[ωB97M-V//ωB97X-D3(BJ)] gas-phase dissociative electron attachment e⁻ + CuCp(py) → CuCp⁻ + pyridine, py: pyridine (remark: not checked against measurements; a structure keeps a stray imaginary mode): thermochemical threshold energy at 0 K = 0.80 eV
[PBEsol on HSE06 geometries] diamond cubic Si (Fd-3m), Zn on Si's site next to Zn on Si's site, charge 0, spin 1, about D3d symmetry, nucleus: Si with 3 Si at 2.34 to 2.36 Å and 1 Zn at 2.38 Å, with the most spin, mean of 6 alike (remark: the ground state is unsure; probably depends on the cell's size; the isotropic part lacks core polarization): isotropic ²⁹Si hyperfine coupling a = -13.6 MHz, axial ²⁹Si hyperfine coupling b (A∥ = a + 2b) = -5.70 MHz
[DD-r2SCAN] o-HfO₂ (Pca2₁), V_{O}-N_{O} pair, in its lowest form at each charge (remark: not checked against measurements): relaxation volume (charge +1, Fermi level at the valence band top) = 1.4 Å³, relaxation volume (charge +1, Fermi level at the conduction band bottom) = 3.3 Å³, slope of the formation energy with tensile biaxial strain in the (001) plane (charge +1, Fermi level at the valence band top) = 39 meV/%, slope of the formation energy with tensile strain under uniaxial stress along [100] (charge +1, Fermi level at the valence band top) = 9 meV/%
[transition-state theory on optB88-vdW//r2SCAN+rVV10] clean (110) surface of tungsten, reaction Hf(NO3)4 → HfN4O12* (with its ring open) at a full inhibitor layer of acetic acid (bound by AcOH → C2H3O2* + ½ H2; 7.4 per nm²), 1.48 nm² cell, gas at 10 Pa (remark: not checked against measurements; a higher saddle may lie on the way; an unconfirmed saddle; its electronic state is in doubt; other bonds change too; the adsorbed precursor is ionized, so this holds only at about one per cell; the inhibitors move aside, over an unknown barrier; with estimated vibrations): log10 of the rate constant of the reaction from the adsorbed state in s⁻¹ (250 °C) = 8.7